Simulation summary

| Crystal | Method | Result |
|---|---|---|
| α-cesium fluorosulfite | an optimally tuned hybrid (PBE-based, with a spin-orbit correction) | calculated Eg,dir − Eg,fund (OT hybrid functional) 0.02 eV |
| LaOBr/arsenene van der Waals heterostructure | HSE06 with r2SCAN's spin-orbit shift | calculated Eg(arsenene) 2.12 eV; calculated Eg(LaOBr) 5.54 eV |
| P(010) (Cmce) deposited on CaO2(001) (I4/mmm), fit 2 | r2SCAN+rVV10 with HSE06 band edges | ΔEv (P relative to CaO2) 1.39 eV; ΔEc (P relative to CaO2) -3.33 eV |
| Ca2SnO4(111) (Pbam) deposited on GeO2(101) (P4_2/mnm), fit 2 | r2SCAN+rVV10 with HSE06 band edges | ΔEv (Ca2SnO4 relative to GeO2) -0.0123 eV; ΔEc (Ca2SnO4 relative to GeO2) 0.713 eV |
| I-42d AgInSe2(110) on Fm-3m Mg2Sn(110) | r2SCAN+rVV10 | work of separation 0.926 J/m^2; shortest film–substrate distance 2.56 angstrom; dipole-induced potential shift at the interface 0.905 eV |
| Fm-3m BaTe(100) on R-3c Al2O3(01-12) | r2SCAN+rVV10 with HSE06 band edges | ΔEv (BaTe relative to Al2O3) 3.19 eV; ΔEc (BaTe relative to Al2O3) -2.96 eV |
| SrO(100) (Fm-3m) grown on 4H SiC(11-20) | r2SCAN+rVV10 | work of separation 1.86 J/m^2; shortest film–substrate distance 1.82 angstrom; dipole-induced potential shift at the interface -5.43 eV |
| Fd-3m Ge(110) on F-43m TiCoSb(110) | r2SCAN+rVV10 | work of separation 2.90 J/m^2; shortest film–substrate distance 2.32 angstrom; dipole-induced potential shift at the interface 0.376 eV |